| compound | symmetry | case | theory | result |
|---|---|---|---|---|
| Sm2WN4 | Fddd | - | DFT (r2SCAN) | formation energy -1.4 eV/atom |
| Fe7Co2(0001) surface | P-3m1 | - | DFT (r2SCAN) | surface energy σ 2.8 J/m^2 |
| Ba2CuO2Se | P4/mmm | - | DFT (r2SCAN) | theoretical density 6.18 g/cm3; signed distance to the hull of all other phases (positive above) 18 meV atom⁻¹; cohesion energy 4.72 eV/atom; DOS at EF 0.14 per eV per atom |
| painite (CaAl9ZrO15(BO3)) | - | - | DFT (r2SCAN) | calculated band gap Eg 5.5 eV |
| SrCa3Mg4Si8O24 | P2 | - | DFT (r2SCAN) | average volume per atom 11 Å³/atom |
| Fe3Rh4Ga | P4/mmm | - | r2SCAN+DMFT at 600 K with a fixed double counting | proportion of states on the magnetic ions at the poorer edge of the DMFT band gap, defined as 0 if the gap is absent or set by a broad band 0.00 %; mean persistent Fe moment (DMFT) 2.87 Bohr magnetons |
| Pt2HfSi(132) surface | Cmcm | - | DFT (r2SCAN) | surface energy σ 1.9 J/m^2 |
| Rb2Ge2Se5 | C2/c | - | G0W0@HSE06 | minimum direct G0W0 band gap (HSE06 starting point) 3.47 eV; Eg^dir − Eg (HSE06+G0W0) 0.02 eV |
| MgCu6Al6 | Immm | - | DFT (r2SCAN) | average volume per atom 14 Å³/atom |
| GdCoGa2 | Cmcm | double counting: fixed, bands: pbesol, kelvin: 600 | PBEsol+DMFT at 600 K with a fixed double counting, paramagnetic | DMFT spectral gap in the paramagnetic state 0.0 eV; mass renormalisation factor within DMFT 1.19; electronic specific heat coefficient γ per formula unit from dynamical mean-field theory 10.1 mJ/(mol K²); largest PM-state long-lived site magnetic moment along one axis calculated with DMFT 0.18 Bohr magnetons; largest instantaneous local magnetic moment along one axis from DMFT 1.41 Bohr magnetons |
| alpha-magnesium nitride | - | - | r2SCAN, harmonic | softest optical mode frequency at the Γ point (r2SCAN, negative for an unstable mode) 208 cm⁻¹; frequency of the top phonon branch at Γ at the r2SCAN level, ignoring LO-TO splitting 626 cm⁻¹; lowest r2SCAN phonon frequency at zone-boundary points q = G/2 (negative if imaginary) 122 cm⁻¹; frequency of the most unstable phonon mode from r2SCAN (negative, or 0 if all modes are stable) 0 cm⁻¹; upper limit of the r2SCAN phonon spectrum 678 cm⁻¹; r²SCAN mean phonon frequency 393 cm⁻¹ |
| Sc4SiN3 | P63/mmc | - | hybrid DFT (HSE06) | theoretical density 3.96 g/cm3; signed distance to the hull of all other phases (positive above) 72 meV atom⁻¹ |